Task: estimate the r²SCAN+rVV10 result for a bilayer of SnSSe (Se-Sn-S from the bottom) on SnSe2 with its upper layer shifted 5/6 of the cell's long diagonal from AbC CaB stacking (sites lettered from the bottom, anions in capitals, strained to a common lattice, AbC AbC is at 1/3) (remark: not checked against measurements).
Answer: ΔE relative to AbC AbC stacking 54.54 meV per unit cell, perpendicular distance between facing atomic planes of neighbouring layers 3.604 Å and electrostatic potential of the top vacuum region relative to the bottom one -297.1 mV

Task: estimate the HSE06-D3(BJ)//r²SCAN+rVV10 result for the etch step (*N)2(*NH)Si(NH2) + HF(g) → (*N)(*NH)SiF(NH2) + *NH (HF breaking the Si-N back bond (to *N)) on amorphous Si3N4 functionalized with NH2 (4.3/nm²) and NH (4.3/nm²) (initial d(Si-N) = 1.71, 1.71, 1.81, 1.85 Å at the reacting Si, 1.85 Å bond broken, cell area 1.16 nm²) (remark: one patch of a glass that a learned potential made; one site of one small amorphous model; the surface is metastable, as it has a lower form).
Answer: calculated band gap of the thin slab before the reaction step, including surface states 4.34 eV, slab HOMO energy vs. vacuum before the reaction step -5.17 eV and E_LUMO (slab, before reaction, vs. vacuum) -0.83 eV

Q: What does harmonic transition-state theory on optB88-vdW//rev-vdW-DF2 give for the elementary step SiHN(CH3)2* → SiN(CH3)2* + H* at the Co/Si-terminated (110) surface of CoSi2 (remark: the same calculation in rev-vdW-DF2 missed its lab check on barriers)?
A: The 200 °C forward rate constant, log10(k/s⁻¹) is 10.8, the 300 °C forward rate constant, log10(k/s⁻¹) is 11.2, the 400 °C forward rate constant, log10(k/s⁻¹) is 11.5 and the lg(k_rev/s⁻¹) at 300 °C, site-normalised, unit coverages is 8.8.

Task: estimate the RPBE on r²SCAN geometries result for the recoil ejection of Cl from the surface of H-terminated Si(110) (one H per surface Si) after addition of 0.8 HCl per nm² (Cl coordinated to 1 Si of the surface, topmost atom 0.85 Å higher, Cl kicked straight out along the normal, lateral cell area 1.25 nm², 0 K) (remark: the same calculation in r2SCAN missed its lab check on differences between elements' cohesive energies).
Answer: vertical dissociation energy for removing a neutral chlorine atom at fixed geometry 3.79 eV

Task: estimate the r²SCAN with half a core hole result for an O atom (neighbours Ga at 1.82 Å (which has 4 O), Ga at 1.90 Å (4 O), Zn at 2.03 Å (4 O)) in amorphous gallium-zinc oxide (5:1 Ga:Zn) (defect-free, melt-quenched sample 4, broadened by 1 eV, energy scale aligned to the experimental peak of ZnO) (remark: not checked against measurements; a learned potential made the glass).
Answer: O K-edge absorption cross section at the 1st of 3 peaks 1.12 Mb, oxygen K-edge photoabsorption cross section at peak 2 of 3 1.04 Mb and peak absorption cross section σ_peak at the oxygen K edge (3rd peak out of 3) 0.48 Mb

Q: What does r²SCAN + harmonic transition-state theory give for an O vacancy near the HfO2/SiO2/Si0.75Ge0.25(001) interface (Si0.75Ge0.25 strained to Si) (0.3 Å into the Si0.75Ge0.25 from interface 1, the upper (001) face of Si0.75Ge0.25 against SiO2, total charge 0, reaction: Si-Si + H2 → Si-H + H-Si) (remark: one path at one site in one model; only H's modes are counted; no tunnelling; not checked against measurements)?
A: The hydrogen-to-deuterium isotope effect on the forward reaction rate at 125 °C is 2.7, the hydrogen-to-deuterium isotope effect on the forward reaction rate at 400 °C is 2.2, the H/D KIE for the reverse step at 125 °C is 2.6 and the H/D KIE for the reverse step at 400 °C is 1.9.

Q: What does r²SCAN give for Ga on Zr's site next to interstitial F in monoclinic ZrO2 (P21/c) (charge 0, on the O site with 3 Zr at 2.05 to 2.16 Å)?
A: The Bader charge of one O atom 2.0 Å from the defect center (lower value of the 2 types at that distance) is -1.35 e, the Bader charge of one O atom 2.0 Å from the defect center (higher value of the 2 types at that distance) is -0.67 e, the net Bader charge of one zirconium atom located 2.1 Å from the centre of the defect is 2.68 e, the net Bader charge of one zirconium atom located 2.2 Å from the centre of the defect is 2.69 e, the net Bader charge of one oxygen atom located 2.3 Å from the centre of the defect is -1.29 e and the net Bader charge of one oxygen atom located 2.7 Å from the centre of the defect is -1.28 e.

Q: What does HSE06 on r²SCAN geometries give for a Zn atom (bonded to 4 O; to 5 O without the defect; 1.80 Å from the defect) at an O vacancy (charge 0; the missing O was bonded to 1 In and 3 Zn; nearest metals Zn at 1.5 Å, Zn at 1.7 Å, Zn at 1.8 Å, In at 2.8 Å and In at 2.9 Å) in amorphous indium-zinc oxide (1:2 In:Zn) (remark: such values missed their lab check; a learned potential made the glass)?
A: The ⁶⁷Zn quadrupole coupling constant (C_Q) is -24.8 MHz.

Task: estimate the LC-ωPBE-D3(BJ)/SMD//B3LYP-D4 result for the aqueous-phase hydrolysis of the Ti-O linkage by H3O⁺ in the Ti(OH)2F-OTi(OH)3 cluster representing TiO2 (3 additional explicit water molecules, 1 M etchant, hydrolysis) (remark: this method missed its lab check; the metal has fewer neighbors than in many solids, so may react far more easily than its film; the metal may hold too few waters; ωB97M-V's barriers on metals are below measured ones; forms with a further bridge, which can be much lower, were left out).
Answer: overall free-energy barrier ΔG‡ (25 °C, largest climb from the reactants or any earlier minimum) 40.0 kJ mol⁻¹ and log10(k_Eyring/s⁻¹) per bond at 25 °C with 1 mol/L etchant 5.8

Q: What does r²SCAN give for interstitial O near the a-HfO2/a-In2O3 interface (2.9 Å into the amorphous In2O3 from interface 2, bonded to 1 Hf + 2 In at charge +1, bonded to 4 In at charge -2, Fermi level at the VBM of amorphous In2O3, against O2 molecules) (remark: one site in one model; the defect moves or rebonds away from this site; not checked against measurements)?
A: The E^f (q = 0) is 0.53 eV.

Task: estimate the PBE0-D3(BJ) result for the gas-phase reaction Ti(OMe)3(OtBu) → Ti(OMe)3 + OtBu (remark: not checked against measurements).
Answer: entropy change of the reaction at 298 K and 1 bar 192 J/(mol K)

Q: What does HSE give for Cu_Hf in zircon-type hafnium(IV) silicate (charge -2, spin 1/2, about C2v symmetry, nucleus: Si with 4 O at 1.61 to 1.64 Å, 3.58 Å from the atom with the most spin, mean of 2 alike) (remark: the isotropic part lacks core polarization)?
A: The ²⁹Si HFC A_xx (principal value of smallest magnitude) is -5.33 MHz, the ²⁹Si A-tensor principal component of second-largest magnitude is -5.43 MHz and the ²⁹Si principal hyperfine coupling constant of largest magnitude is -8.19 MHz.

Q: What does r²SCAN+rVV10 with HSE06 band edges give for Pb_Cd in ordered Mg0.75Cd0.25Te (No. 215) (ordered compound, μ_i set to the pure elements) (remark: not checked against measurements)?
A: The formation energy for E_F in the middle of the band gap is 0.95 eV and the ground-state defect charge for E_F − E_V = E_g/2 is 0.00 e.

Q: What does r²SCAN+rVV10 give for one Ne atom in InGaZnO4 with an amorphous structure (at one cell's bottleneck, in a ring of 2 Ga, 3 In, 1 Zn and 6 O atoms, centred 1.75 Å from the nearest atom of the undisturbed glass, closest contact Ne to O 2.27 Å, at the transition state) (remark: a learned potential made the glass; bonds of the glass change; a lower path may be missing)?
A: The Ne Bader charge is -0.06 e, the displacement of the most displaced atom of the amorphous host is 1.12 Å, the strain energy stored in the glass is 1.52 eV and the residual strain energy after gas removal is 0.11 eV.

Task: estimate the DD-r²SCAN result for S_O–Sn_Hf in monoclinic hafnium(IV) oxide (lowest-energy configuration for each charge state) (remark: its two charges lie on unlike sites or axes; not checked against measurements).
Answer: (2+/0) level relative to the valence band maximum 2.18 eV, rate of change with pressure of E_T − E_V for the (+2/0) level 7 meV/GPa and shift per unit pressure of the (+2/0) trap depth measured from the conduction band edge, E_C − E_T 1 meV/GPa

Q: What does r²SCAN give for Si_Hf–W_Hf in ordered Hf0.5Zr0.5O2 (No. 7) (polar orthorhombic phase, alternating Hf and Zr (001) layers, charge state +2, C1 symmetry)?
A: The average distance between the defect Si and its 4 neighbouring O atoms in a supercell of 96 lattice sites sampled at a single k-point is 1.663 Å and the total spin moment m_spin is 0 Bohr magnetons.

Q: What does DD-PBE0 on HSE06 geometries give for K on Zn's site in wurtzite ZnO (P63mc) (charge 0, spin 1/2, about Cs symmetry, nucleus: Zn with 4 O at 1.93 to 2.04 Å, 2.04 Å from the atom with the most spin, mean of 2 alike)?
A: The C_Q(⁶⁷Zn) is 26.0 MHz and the spin density integrated over the atom's Voronoi cell is 0.001 electrons.

Q: What does PBEsol on rescaled r²SCAN geometries give for a suspended (101)-oriented film, 1.12 nm in thickness, of copper dialuminide (CuAl2) (No. 140) (atomic layers: 18, termination: Al on Cu (both surfaces), as-cut outer layer spacing: 0.34 Å, adsorbate: F (ordered, top surface), coverage: 4.3 atoms/nm², temperature: 300 K, current direction: [010]) (remark: not checked against measurements; for the clean film: partly reconstructed from the ideal cut)?
A: The ballistic conductance normalised by that of the bare film for the same transport direction is 0.818.

Q: What does HSE06 on r²SCAN geometries give for an In atom (bonded to 5 O and 1 H; to 5 O without the defect; 1.95 Å from the defect) at an O vacancy holding one H (charge -1; as H on metal; the missing O was bonded to 2 In and 2 Zn; nearest metals Zn at 1.7 Å, Zn at 2.0 Å, In at 2.1 Å, In at 2.1 Å and In at 3.1 Å) in a-In–Ga–Zn–O with cation ratio In:Ga:Zn = 1:1:2 (remark: such values missed their lab check, which had only other elements; a learned potential made the glass; it may ionize in a larger cell; metals trap two of the electrons, and in HSE06 such forms are almost never as stable as charge +1; the sign means little, as η is near 1)?
A: The quadrupole coupling constant C_Q of ¹¹⁵In is -163 MHz.

Task: estimate the HSE result for C on B's site next to a vacancy of B in BN (F-43m) (charge -1, spin 1/2, about Cs symmetry, nucleus: N with 3 B at 1.47 to 1.48 Å, 2.75 Å from the atom with the most spin, mean of 2 alike).
Answer: isotropic ¹⁴N hfcc 10.6 MHz, dipolar hyperfine coupling T of ¹⁴N (A∥ = A_iso + 2T) 4.45 MHz, C_Q(¹⁴N) -2.75 MHz, η_EFG 0.05, spin density integrated over the atom's Voronoi cell 0.078 electrons and local s-channel spin population (PAW-sphere projection) 0.005 electrons

Task: estimate the HSE result for Au_Si in zinc blende Si0.5Ge0.5 (No. 216) (ordered compound, not a random alloy, M_tot(q = +1) = 2 μB, M_tot(q = 0) = 1 μB) (remark: the spin is unsure; a lower electronic state was found; such barriers missed their lab check, and real ones can be far lower).
Answer: Marcus barrier for conduction-band electron capture by the +1 charge state 1.40 eV and non-radiative hole-capture barrier by Marcus theory, starting from charge state 0 0.01 eV

Q: What does r²SCAN give for Co solute atom in the Σ9 (221)/[1-10] symmetric tilt GB of face-centred cubic Ir (0.89 nm² per solute atom) (remark: this method missed its lab check)?
A: The segregation energy at the most stable site, relative to a substitutional site in bulk Ir (negative = favorable segregation) is -0.11 eV.

Q: What does r²SCAN-D4//ωB97X-D3(BJ) give for dissociative electron attachment to gas-phase GaCl2(NiPr2) producing GaCl2⁻ and NiPr2 (remark: not checked against measurements)?
A: The thermochemical reaction threshold ΔE(0 K) is -0.07 eV.

Task: estimate the RPBE result for Ge interface diffusion at the Cu(111) ∥ TaN(0001) CSL interface (WC-type TaN, Ta termination) (lattices matched 4:3 by surface cells, in-plane rotation 30°, TaN lattice strained to fit by -0.6% and -0.6%) (remark: the same calculation in r2SCAN missed its lab check; an idealized interface).
Answer: activation energy for diffusion along [-101] (including any defect formation energy) 0.72 eV and activation energy for diffusion along [1-21] (including any defect formation energy) 0.72 eV

Task: estimate the r²SCAN molecular dynamics result for a recoiling N atom in GaN (P63mc) (wurtzite structure, bonded to 4 Ga, 192-atom cell at 0 K, kicked along [-0.79 -0.21 1 -0.34], 40° from pointing at a bonded neighbour, on a line that passes 1.2 Å from the Ga atom 1.5 Å ahead, one trajectory after a recoil of 42.8 eV).
Answer: ΔE_pot at 293.73 fs (relative to the pristine crystal) 20.96 eV and ΔE_pot at 440.4 fs (relative to the pristine crystal) 18.41 eV

Task: estimate the r²SCAN+rVV10 result for the reaction Ge-Ge + NH3 → Ge-NH2 + H-Ge of one molecule with one Ge-Ge bond in GeSe with an amorphous structure (chosen typical bond 2.6 Å, attacked Ge 3×Se + 1×Ge, leaving Ge 2×Se + 1×Ge at 94°, 103° to the bond) (remark: a learned potential made the glass; the attacked bond doesn't fully break).
Answer: calculated HOMO–LUMO gap of the transition-state cell at Γ 0.96 eV and calculated HOMO–LUMO gap of the product cell at Γ 0.95 eV

Q: What does r²SCAN+rVV10//rev-vdW-DF2 give for the reaction HCHO* → CH2* + O* on Mo(110) precovered with 1.7 PhEt per nm² (1.75 nm² cell, PhEt: ethylbenzene) (remark: not checked against measurements; the search may have missed a lower arrangement of the layer)?
A: The reaction energy with each species adsorbed separately is -1.76 eV.

Task: estimate the B3LYP-D4/C-PCM result for the intermediate in the aqueous cleavage of the Si-O bond of SiH(CH3)2-OSiH3 (a cluster model of a silylated oxide or low-k film) by OH⁻ (3 further explicit waters, etchant at 1 mol/L, associative path; at this point: adduct).
Answer: interatomic distance r(Si-O) for the bond to the departing group 1.932 Å

Q: What does r²SCAN+rVV10 give for one Cl2 molecule in standard-density a-SiO2 network prepared by the bond-switch technique (lowest-energy solute site in one amorphous cell, centred 3.1 Å from the nearest atom of the solute-free host, minimum solute–host separation r(Cl–O) = 2.68 Å) (remark: not checked against measurements; the glass is a bond-switching model)?
A: The E_sol (vs. free gas, < 0 if bound) is -0.60 eV and the change in zero-point energy on dissolution is 0.02 eV.

Q: What does HSE06 ΔSCF on r²SCAN geometries give for Ga_In–N_O in bixbyite diindium trioxide (charge +1, on the In site with 6 O at 2.13 to 2.23 Å, atom: O with 1 N at 1.56 Å and 2 In at 2.23 to 2.26 Å, 1.6 Å from the defect) (remark: such values missed their lab check)?
A: The O 1s core-level shift relative to the perfect crystal is 1.39 eV.

Q: What does PBE0-D3(BJ)//ωB97X-D3(BJ) give for the gas-phase dissociative electron attachment e⁻ + Hf(NMe2)3(O2CH) → Hf(NMe2)2(O2CH)⁻ + NMe2 (remark: not checked against measurements)?
A: The thermochemical reaction threshold ΔE(0 K) is 3.74 eV.

Q: What does r²SCAN+rVV10 give for atomic N on the clean, W-terminated (0001) surface of WC (adsorbate loading of 1.14 per nm²)?
A: The q_ads (Bader, net) is -1.33 e, the ΔΦ is 0.19 eV and the absolute Hirshfeld spin moment of the adsorbate is 0.00 Bohr magnetons.